DFT results

| compound | system | theory | remark | quadrupole coupling C_Q of ⁶⁷Zn [MHz] |
|---|---|---|---|---|
| amorphous gallium zinc oxide with an atomic Ga:Zn ratio of 1:5 | Zn atom (bonded to 4 O; 3.07 Å from the defect) at an O vacancy holding one H (charge +1; as H on metal; the missing O was bonded to 5 Zn; nearest metals Zn at 1.9 Å, Zn at 2.3 Å, Zn at 2.3 Å, Zn at 2.4 Å and Zn at 2.7 Å) | HSE06 on r²SCAN geometries | such values missed their lab check; a learned potential made the glass | 19.3 |
| amorphous indium zinc oxide with an atomic In:Zn ratio of 1:2 | Zn atom (bonded to 4 O at 1.92 to 2.16 Å), pristine structure from quench run 4 | LAK on r²SCAN geometries | such values missed their lab check; a learned potential made the glass | 26.4 |
| amorphous gallium zinc oxide with an atomic Ga:Zn ratio of 5:1 | Zn atom (bonded to 5 O at 2.01 to 2.13 Å), pristine structure from quench run 4 | r²SCAN with semicore states | such values missed their lab check; a learned potential made the glass; the sign means little, as η is near 1 | 8.9 |
| In-Ga-Zn oxide (amorphous, 1:3:6 metal atomic ratio) | Zn atom (bonded to 3 O and 1 H; to 5 O without the defect; 1.70 Å from the defect) at interstitial H (charge -1; as H on metal; nearest metals Zn at 1.7 Å, Zn at 1.7 Å, Ga at 2.9 Å, Zn at 3.1 Å and Ga at 3.4 Å) | HSE06 on r²SCAN geometries | such values missed their lab check; a learned potential made the glass; usually not the lowest form at this charge | -22.7 |